Computed values

* corundum-type In2O3 (space group R-3c, No. 167): an optimally tuned hybrid with spin-orbit coupling calculated bandgap energy 3.23 eV [experimental value: optical gap 3.7 eV (corundum (α))]
* WCu3Si8P12 (space group P1): DFT (r2SCAN) mass density 3.71 g/cm³, energy relative to the most stable decomposition products 124 meV atom⁻¹, cohesive energy 4.22 eV/atom, total DOS at the Fermi energy 0.23 per eV per atom
* U2Al (11-1) surface (space group C2/m, No. 12): DFT (r2SCAN) surface energy σ 1.41 J/m²
* HoNiGe3 (131) surface (space group Cmmm, No. 65): DFT (r2SCAN) adsorption energy of intact NH3 (r²SCAN) -1.08 eV
* Y3Si4 (space group Immm), no spin: DFT (r2SCAN) mass density 4.39 g/cm³, cohesive energy 5.23 eV/atom, total DOS at the Fermi energy 0.302 per eV per atom
* Zr10In3Sb3 (space group P-62m, No. 189): r2SCAN+rVV10 calculated bandgap energy 0.00 eV
* Zr3CuO (001) surface (space group Cmcm, No. 63): DFT (r2SCAN) surface energy σ 1.93 J/m²
* Ti3ZnN (130) surface (space group Cmcm, No. 63): DFT (r2SCAN) (remark: on (130), with the saddle 0.67 eV below the gas) ΔE‡_diss from H2O(g) (r²SCAN) 0.00 eV
* Ti2AlSi3 (space group Amm2, No. 38): DFT (r2SCAN) shear modulus 108 GPa, Young's modulus E 256 GPa
* ordered In0.75Al0.25As (space group P-43m, No. 215): r2SCAN+rVV10 calculated bandgap energy 0.73 eV
* K2Pb(SeO4)2 (space group R-3m, No. 166): hybrid DFT (HSE06) calculated lowest direct bandgap 5.76 eV, calculated band gap with SOC 4.95 eV
* Ti7VN8 (space group Fm-3m, No. 225): DFT-PBEsol magnetic moment per atom 0.00 μB per atom
* Hf2Te3 (space group R-3): DFT (r2SCAN) mean atomic volume 28.1 Å³/atom
* Sr2Au5Sn3 (space group Ibam): DFT (r2SCAN) surface energy of the most stable facet and termination 0.60 J/m², work function Φ for the most stable facet and termination 3.92 eV
* V4Ni2N (space group Fd-3m, No. 227): DFT (r2SCAN) mean atomic volume 11.2 Å³/atom
* CaMgO2 (space group Pnma, No. 62): DFT (r2SCAN) formation energy from the elements -2.99 eV/atom
* Ca3Mg4Sn4 (space group Immm, No. 71): r2SCAN+rVV10 magnetic moment per atom 0.00 μB per atom
* NbTe4 (100) surface (space group P4/mcc, No. 124): the study of adsorption in BEEF-vdW (on RPBE's structures) BEEF-vdW ensemble uncertainty in the H adsorption energy 0.09 eV, BEEF-vdW ensemble uncertainty in the S adsorption energy 0.09 eV, σ_BEEF-vdW(ΔE_ads(H) − ΔE_ads(S)) 0.09 eV
* Nb7Ru6B8 (10-10) surface (space group P6/m, No. 175): DFT (r2SCAN) work function 4.16 eV
* AsSe2 (space group C2, No. 5): vdW-DF3-opt2 formation energy from the elements -0.08 eV/atom
* PbGaO(BO3) (space group Pnma, No. 62), V_O⁰ defect, μ_O at the O-rich limit: DFT (r2SCAN) E_f 4.88 eV
* YPdSn2 (space group Cmcm, No. 63): DFT (r2SCAN) magnetic moment per atom 0.00 μB per atom
* SrCo2Al9 (space group P6/mmm, No. 191): DFT (r2SCAN) mean atomic volume 17.3 Å³/atom
* Cs24Pr7CrO24 (space group Cm, No. 8): r2SCAN0 (remark: 4f levels left out) calculated bandgap energy 1.56 eV
* Ca6ZrSe8 (space group Fm-3m, No. 225): r2SCAN+rVV10 shear modulus 32 GPa, Young's modulus E 79 GPa
* ordered Hg0.25Zn0.75S (space group P-43m, No. 215): r2SCAN+rVV10 bulk modulus 76 GPa
* CsTmCdTe3 (space group Cmcm, No. 63): an optimally tuned hybrid (PBE-based) (remark: 4f levels left out) calculated direct–fundamental bandgap difference (optimally tuned hybrid functional) 0.08 eV, short-range HFX fraction α_SR (tuned) 37.8 %, Wannier function spread (tuning orbital) 3.19 Å²
* La3AlC3 (space group Pmma, No. 51): r2SCAN+rVV10 magnetic moment per atom 0.00 μB per atom
* CuHg2BS4 (space group I-4, No. 82): DFT (r2SCAN) mean atomic volume 19.2 Å³/atom
* Ti3Ta2C4 (31-2) surface (space group C2/m, No. 12): DFT (r2SCAN) (remark: on (31−2), O next to Ta, H to C and Ta) E_a(H2O* dissociation, r2SCAN) 0.37 eV, transition-state (TS) energy for H2O splitting at the r2SCAN level -0.406 eV
* Li6HfZr2N6 (space group P-31m, No. 162): DFT (r2SCAN) bulk modulus 144 GPa
* Sc2MgO (0001) surface (space group P63/mmc, No. 194): DFT (r2SCAN) surface energy σ 1.18 J/m²